Computed values

Compound; Functional; Remark; Thermochemical threshold energy at 0 K [eV]
gas-phase dissociative ionization e⁻ + TaO(OMe) → Ta(OMe)⁺ + O + 2 e⁻; PBE0-D3(BJ)//ωB97X-D3(BJ); "not checked against measurements; a ground state's spin is unsure"; 14.42
gas-phase EI fragmentation pathway AsF₂Br + e⁻ → AsF₂ + Br⁺ + 2e⁻; ωB97M-V//ωB97X-D3(BJ); not checked against measurements; 14.48